Computed values

With rev-vdW-DF2, we obtain for RuH2(PF3)(a) → RuH2(a) + PF3(a), RuAl(110), Al/Ru termination (remark: this method puts whole depositions too far uphill; a ligand is bound by another atom than usual) an energy change of the surface reaction, each species adsorbed on its own of -0.08 eV.
Calculations on the surface reaction SiClCH2CHCH2_ads → SiCH2CHCH2_ads + Cl_ads on NiSi(010) terminated by both Ni and Si atoms (axis convention b < a < c) with RPBE//rev-vdW-DF2 (remark: not checked against measurements) yield an energy change of the surface reaction, each species adsorbed on its own of 0.15 eV.
Calculations on the reaction EtCpH* → (EtCp)* + H* on Al-terminated NiAl(100) (EtCpH: 1-ethylcyclopentadiene) with r²SCAN+rVV10//rev-vdW-DF2 (remark: not checked against measurements) yield an energy change of the surface reaction, each species adsorbed on its own of -0.33 eV.
Calculations on the reaction Mo(CH2CHCH2)Cp(CO)2* → Mo(CH2CCH2)Cp(CO)2* + H* on Mo(111) with optB88-vdW//rev-vdW-DF2 (remark: this method puts whole depositions too far uphill) yield an energy change of the surface reaction, each species adsorbed on its own of -0.52 eV.
Calculations on the elementary step CHCHCCHCHCO* + * → CHCHCCHCH* + CO* on Rh(100) with RPBE//rev-vdW-DF2 (remark: not checked against measurements) yield an energy change of the surface reaction, each species adsorbed on its own of -0.83 eV.
Calculations on the reaction Al(Me-amd)(C2H5)2* → Al(C2H5)2* + Me-amd* on Al/Cu-terminated θ-CuAl2(101) (Me-amd: N,N'-dimethylacetamidinate) with RPBE//rev-vdW-DF2 (remark: this method puts whole depositions too far uphill) yield an energy change of the surface reaction, each species adsorbed on its own of -0.06 eV.
Calculations on dissociation of adsorbed SiH4 into SiH3* and H* on the Ru/Si-terminated (110) surface of CsCl-type RuSi at an extra Si precoverage of 14.4 nm⁻² (in-plane cell area 0.97 nm²) with r²SCAN+rVV10//rev-vdW-DF2 (remark: not checked against measurements; the surface itself rearranges) yield an energy change of the surface reaction, each species adsorbed on its own of -0.42 eV.
With r²SCAN+rVV10, we obtain for the reaction H2(g) + Cl* → H* + HCl(g) (exchange with a surface group; the molecule's H atom bonds to the surface group's Cl atom, and the rest of the molecule stays on the surface) at a surface In atom on InP(111)A-2×2, otherwise clean (H* on an P next to the site, 1.80 nm² cell) (remark: not checked against measurements) an energy of reaction between isolated reactants and isolated products of 1.33 eV.
Calculations on the reaction [CH3][N]1[Si]2[N]([CH3])[C]12[CH3]* → cyclo[C(CH3)(NCH3)N(CH3)Si]* on Co(0001) with rev-vdW-DF2 (remark: not checked against measurements) yield an energy change of the surface reaction, each species adsorbed on its own of 0.75 eV.
With r²SCAN+rVV10, we obtain for the etch step (*N)2SiF2 + HF(g) + HF(g) → (*N)SiF3 + *NH + HF(g) (HF breaking the Si-N back bond, with a second HF as the proton's relay; once the site has reacted with 1 HF; the site also has a dative bond to *NH2) on β-phase Si3N4(0001) with mixed surface termination, 6.0 NH2 plus 6.0 NH per nm² (surface area of 1.50 nm² per cell) (remark: not checked against measurements; other bonds change too) a best-site net reaction energy including product desorption, relative to the separated reactants of -1.63 eV.
With RPBE//r²SCAN+rVV10, we obtain for the etch step (*Si)3SiCl + HF(g) → (*Si)2SiClF + *SiH (HF breaking the Si-Si back bond) on Si(111) surface with each topmost Si atom bonded to one H atom (simulation cell of 1.15 nm²) (remark: not checked against measurements; other bonds change too) a product energy relative to the separated reactants of 0.27 eV.
With optB88-vdW//rev-vdW-DF2, we obtain for CH3CH(CH2)CH3(ads) → CH3C(CH2)CH3(ads) + H(ads) on Al/Cu-terminated η2-CuAl(001) in the b < c < a axis setting (remark: not checked against measurements) an energy change of the surface reaction, each species adsorbed on its own of 0.17 eV.
With r²SCAN+rVV10, we obtain for the ligand transfer Cl* + Hacac → acac* + HCl, which hands acac to a top Pd atom (originally bonded to 4 Cl) on α-PdCl2 (110) (surface area of 1.55 nm² per cell) (remark: not checked against measurements; the product has a lower form) an E_rxn, isolated reactants to isolated products of 2.05 eV and an E_des(product) of 0.24 eV.
With RPBE//rev-vdW-DF2, we obtain for the reaction CCHCHCHC* → CHCHC* + CHC* on Al-terminated D023-ZrAl3(110) (remark: not checked against measurements) an energy change of the surface reaction, each species adsorbed on its own of 0.44 eV.
With RPBE//r²SCAN+rVV10, we obtain for the etch step (*Ge)Ge(OH)3 + H2O(g) + NH3(g) → *GeH + Ge(OH)4(g) + NH3(g) (H2O breaking the last Ge-Ge back bond, with NH3 as the proton's relay; once the site has reacted with 2 H2O) on Ge(110) surface with each topmost Ge atom bonded to one H atom (simulation cell of 1.36 nm²) (remark: not checked against measurements; may include the relief of strain in an etched pit) an E(separated products) − E(separated reactants) of -1.77 eV, a reaction energy before product desorption (relative to isolated reactants) of -1.40 eV and a total desorption energy of the two gaseous products of -0.36 eV.
Calculations on F atom transfer from adsorbed SiF3CH3 to the Si-terminated Mo5Si3(110) surface, leaving SiF2CH3* with RPBE//rev-vdW-DF2 (remark: not checked against measurements) yield an energy change of the surface reaction, each species adsorbed on its own of 0.24 eV.
With r²SCAN+rVV10, we obtain for the etch step *NbBr2 + *Br → NbBr3(g) (the Nb is an adatom, and takes Br from the terrace) on Nb(110) with 0.8 Br/nm² on the terrace (surface area of 1.23 nm² per cell) (remark: not checked against measurements; the open-shell product is less sure) an overall reaction energy to the desorbed products of 6.51 eV and an E_des(product) of 6.11 eV.
Calculations on the etch step COF2(g) → COF (on 1 La and 1 O) + F (on 3 La), with the surface's La-O formed (COF2 breaking its C-F bond) on bare (0001) face of hexagonal-phase La2O3 (simulation cell of 1.20 nm²) with r²SCAN+rVV10 (remark: not checked against measurements) yield a product energy relative to the separated reactants of -2.67 eV.
Calculations on the reaction Si-CH3 + CH3OH → Si-OCH3 + CH4 of one molecule with one Si-CH3 bond in non-crystalline SiC hydrogenated to 42 at.% H (cell formula Si40C44H60) (lowest among the bonds of this kind examined) with PBE0-D3(BJ) on r²SCAN+rVV10 geometries (remark: the same calculation in r2SCAN+rVV10 missed its lab check on reaction energies; the glass is a bond-switching model) yield a reaction energy E_rxn (w.r.t. the isolated molecule and bare glass, by-product outgassed, negative if downhill) of -1.35 eV.
With r²SCAN on r²SCAN+rVV10 geometries, we obtain for the reaction Si-OH + CH3OH → Si-OCH3 + H2O of one molecule with one Si-OH bond in amorphous SiO2 network averaging 1/6 OH group per Si atom (model stoichiometry Si36O75H6) (one representative site: d(Si–O) = 1.61 Å, ∠Si–O–H = 123°, attacked Si neighbors 4 O, leaving O neighbors 1 H + 1 Si) (remark: the same calculation in r2SCAN+rVV10 missed its lab check on reaction energies; the glass is a bond-switching model) a reaction energy E_rxn (w.r.t. the isolated molecule and bare glass, by-product outgassed, negative if downhill) of 0.22 eV.
Calculations on the reaction Ni(tmeda)(C2H5)Cl* → Ni(tmeda)Cl* + C2H5* on Al-terminated Ni2Al3(10-11) (tmeda: tetramethylethylenediamine) with rev-vdW-DF2 (remark: this method puts whole depositions too far uphill; a bond is so stretched that an adsorbate may be little more than its pieces; a pose with a barely broken bond is lower) yield an energy change of the surface reaction, each species adsorbed on its own of -1.72 eV.
Calculations on the dissociation of adsorbed N2O into adsorbed NO and N on CO-precovered Ru(0001) (9.8 CO per nm²) (in-plane cell area 1.02 nm²) with rev-vdW-DF2 (remark: not checked against measurements) yield an energy change of the surface reaction, each species adsorbed on its own of -1.67 eV.
Calculations on HCN* → CN* + H* on Ir(100) with r²SCAN+rVV10//rev-vdW-DF2 (remark: not checked against measurements) yield an energy change of the surface reaction, each species adsorbed on its own of -0.14 eV.
Calculations on the reaction O-H* + O-Ni(iPr-amd)* → (O)2Ni* + HiPr-amd (later ligand exchange; following O-H* + Ni(iPr-amd)2 → O-Ni(iPr-amd)* + HiPr-amd; the grafted Ni is bonded to one O of the surface; iPr-amd = N,N'-diisopropylacetamidinato) on amorphous SiO2 with 4.1 OH per nm² (1.45 nm² cell) with RPBE//r²SCAN+rVV10 (remark: not checked against measurements; may be largely strain; one patch of a glass that a learned potential made) yield a reaction energy with products at infinite separation of 0.88 eV, a ΔE_r to the adsorbed product state, prior to desorption of -0.07 eV and an energy required to desorb the gaseous product of 0.95 eV.